Simulation summary

Q: What does ωB97M-V//ωB97X-D3(BJ) give for gaseous CuCp(NCMe) (name: (acetonitrile)(cyclopentadienyl)copper)?
A: The N(2p) character of the attached electron's orbital in the anion's rearranged structure is 36 %, the C(2p) character of the attached electron's orbital in the anion's rearranged structure is 30 %, the C(2s) character of the attached electron's orbital in the anion's rearranged structure is 12 %, the H(1s) character of the attached electron's orbital in the anion's rearranged structure is 5 %, the share of the molecular orbital holding the rearranged anion's excess electron that falls outside the free atoms' occupied shells is 11 % and the rms radius of the added electron's orbital after rearrangement of the anion is 2.1 Å.